1. a-SiO₂ slab with 4.1 surface OH per nm², (2,4-dimethylpentadienyl)(ethylcyclopentadienyl)ruthenium adsorbed on a full inhibitor layer of butylphosphonic acid (bound by BuPO3H2 + OH* → PC4H10O3* + H2O; 3.4 per nm²), less one molecule per cell,, slab cell with a surface area of 1.45 nm²: transition-state theory on ωB97M-V//r²SCAN+rVV10 (remark: not checked against measurements; one patch of a glass that a learned potential made; the slab has a lower form; with estimated vibrations) Arrhenius activation energy Ea,des for desorption of the intact molecule, T = 250 °C 0.95 eV, log10(k_des/s⁻¹) for molecular desorption at 150 °C 7.5, log10(k_des/s⁻¹) for molecular desorption at 250 °C 9.7, log10(k_des/s⁻¹) for molecular desorption at 350 °C 11.2